DFT results

r2SCAN+SOC gives Ti4PbGe (P-6m2) (remark: doubtful: it includes the strain energy of another functional's geometry) an energy of mixing from Ti2Ge and Ti2Pb in the P63/mmc structure of 53.41 meV/atom.